Simulation summary

r²SCAN+SOC gives a neutral As-on-Sc antisite (next to 3 As and 3 S) in Sc6SbAs3S2 [P-1] (36-atom cell, from the pure elements) (remark: doubtful: it includes the strain energy of another functional's geometry) an E_form of 4.4 eV. SG4 gives a neutral tin self-interstitial in NiAu4Cu3Sn4 [Pmmm, no. 47] (24-atom cell, μi = μi(pure element)) (remark: doubtful: it includes the strain energy of another functional's geometry) an E_form of 1.6 eV. PET-OMat-S (machine-learned potential) predicts that a neutral Au vacancy in MgYAu2 [P4/mmm] (32-atom cell, from the pure elements) has an E_form of 1.6 eV. DFT-r2SCAN gives a neutral Sb vacancy (site 1 of 6) in In5Ga2AsSb6 [Cm] (42-atom cell, from the pure elements) (remark: doubtful) an E_form of 2.3 eV. DFT-r2SCAN predicts that a neutral vacancy on the gallium sublattice (site 1 of 6) in Ga6P3As2Sb [Cm, no. 8] (36-atom cell, μi = μi(pure element)) (remark: doubtful) has an E_form of 3.8 eV. MACE-MPA-0+D3(BJ) (machine-learned potential) predicts that neutral aluminum on the magnesium site (4-fold site) in Mg2GaAl3O8 [R3m, no. 160] (56-atom cell, μi = μi(pure element)) has an E_form of -0.6 eV. r²SCAN+D3(BJ)-ATM predicts that a neutral vacancy on the selenium sublattice in ZnIn2Se4 [P-42m, no. 111] (28-atom cell, μi = μi(pure element)) has an E_form of 2.3 eV. PET-MAD-S 1.6 (machine-learned potential) gives a neutral vacancy on the tin sublattice in AgInSn [P2/m, no. 10] (24-atom cell, μi = μi(pure element)) an E_form of 0.4 eV. r²SCAN+D3(BJ) gives a neutral vacancy on the cadmium sublattice (site 3 of 3) in ordered CdS0.6Se0.4 [C2, no. 5] (30-atom cell, μi = μi(pure element)) (remark: doubtful: it includes the strain energy of another functional's geometry) an E_form of 4.5 eV. SevenNet-l3i5 (machine-learned potential) gives a neutral Pd vacancy (site 1 of 3) in Pd5Te [Cmmm] (36-atom cell, Pd-rich) an E_form of 0.2 eV. r²SCAN+rVV10 gives a neutral silver self-interstitial in RbAgI2 [I-4m2, no. 119] (36-atom cell, μi = μi(pure element)) an E_form of 2.1 eV. MACE-MPA-0 (machine-learned potential) predicts that a neutral vacancy on the nickel sublattice in Co2NiAl3 [P3m1, no. 156] (54-atom cell, μi = μi(pure element)) has an E_form of 1.4 eV. DFT-r2SCAN predicts that a neutral O interstitial in SrRuCoO6 [P312] (27-atom cell, from the pure elements) (remark: doubtful) has an E_form of 1.0 eV. MACE-MPA-0 (machine-learned potential) predicts that a neutral vacancy on the indium sublattice (next to 3 S) in In6Se3S2 [C2/m, no. 12] (33-atom cell, μi = μi(pure element)) has an E_form of 0.4 eV. PET-OMat-S (machine-learned potential) gives a neutral vacancy on the selenium sublattice (site 2 of 2) in MgCd5Se2Te4 [P3m1, no. 156] (36-atom cell, μi = μi(pure element)) an E_form of 2.7 eV. vdW-DF3-opt2 gives the neutral fluorine interstitial in TiMo3Te8 [Pmm2, no. 25] (24-atom cell, μi = μi(pure element)) (remark: doubtful: it includes the strain energy of another functional's geometry) an E_form of -2.1 eV. SevenNet-0 (machine-learned potential) gives the neutral copper interstitial in NaSnGaF6 [P312, no. 149] (27-atom cell, μi = μi(pure element)) an E_form of 2.5 eV. DFT-PBEsol predicts that a neutral vacancy on the titanium sublattice (site 2 of 2) in ordered Hf0.2Ti0.8C [I4/mmm, no. 139] (50-atom cell, μi = μi(pure element)) (remark: doubtful: the cell's symmetry or starting geometry may have kept it from a lower structure) has an E_form of 9.3 eV. r²SCAN-L predicts that neutral aluminum on the nickel site (site 1 of 2) in Co2PtNi2Al5 [P4mm, no. 99] (40-atom cell, μi = μi(pure element)) (remark: doubtful: it includes the strain energy of another functional's geometry) has an E_form of 2.0 eV. DFT-HSE06 predicts that a neutral vacancy on the tantalum sublattice in TaMo4 [I4/mmm, no. 139] (25-atom supercell, Ta-rich conditions) (remark: doubtful: it includes the strain energy of another functional's geometry) has an E_form of 5.5 eV. DFT-PBEsol gives neutral tellurium on the chromium site in MnCr2TeO8 [Cmmm, no. 65] (24-atom cell, μi = μi(pure element)) (remark: not the ground state) an E_form of 4.4 eV. DFT (LDA) gives a neutral vacancy on the indium sublattice (site 3 of 5) in ordered In0.625Ga0.375P [Cm, no. 8] (32-atom cell, μi = μi(pure element)) (remark: doubtful: it includes the strain energy of another functional's geometry) an E_form of 4.2 eV. vdW-DF2 predicts that a neutral mercury self-interstitial in MgCdHgTe3 [P-4m2, no. 115] (24-atom cell, μi = μi(pure element)) (remark: doubtful: it includes the strain energy of another functional's geometry) has an E_form of 1.4 eV. GAM gives a neutral vacancy on the lanthanum sublattice in BeLa3CrS7 [P6_3, no. 173] (24-atom cell, μi = μi(pure element)) (remark: not the ground state) an E_form of 8.3 eV. DFT-r2SCAN gives neutral chromium on the tin site in Fe2CrCSn [P4/mmm, no. 123] (30-atom cell, μi = μi(pure element)) (remark: doubtful: the cell may not be fully relaxed) an E_form of 0.1 eV. PBEsol+D3(BJ) gives a neutral vacancy on the antimony sublattice (5-fold site) in CaSb3 [C2/m, no. 12] (32-atom supercell, Sb-rich conditions) (remark: doubtful: it includes the strain energy of another functional's geometry) an E_form of 1.3 eV. r²SCAN+SOC gives the neutral hydrogen interstitial in Zr4AuSnC2 [P-6m2, no. 187] (32-atom cell, μi = μi(pure element)) (remark: doubtful: it includes the strain energy of another functional's geometry) an E_form of 0.3 eV. DFT-r2SCAN predicts that a neutral W vacancy (next to 3 Ta and 5 W) in TaW4Mo [P-3m1] (36-atom cell, from the pure elements) (remark: doubtful) has an E_form of 3.7 eV. DFT-r2SCAN gives the neutral nitrogen interstitial in Mg3Pd12Ga [P4/mmm, no. 123] (32-atom cell, μi = μi(pure element)) an E_form of 1.3 eV. DFT-HSE06 gives a neutral vacancy on the zirconium sublattice (next to 8 In, 1 Mg and 3 Zr) in MgZr5In6 [P-1, no. 2] (24-atom cell, μi = μi(pure element)) (remark: doubtful: it includes the strain energy of another functional's geometry) an E_form of 1.2 eV. optB88-vdW predicts that a neutral yttrium self-interstitial in CaYSeS [R3m, no. 160] (28-atom cell, μi = μi(pure element)) (remark: doubtful: it includes the strain energy of another functional's geometry) has an E_form of 5.1 eV. DFT-r2SCAN predicts that a neutral vacancy on the selenium sublattice (next to 2 Be) in MgBeSe2 [Cm, no. 8] (48-atom cell, μi = μi(pure element)) has an E_form of 4.4 eV.